Computed values

According to DFT-r2SCAN, Zn substituting for Zr (Zn_Zr) in monoclinic zirconia (space group P21/c) (charge -2) (remark: such values missed their lab check) has an initial-state O 1s core-level binding energy shift relative to the pristine crystal for an atom 3.6 Å from the defect center of -0.28 eV.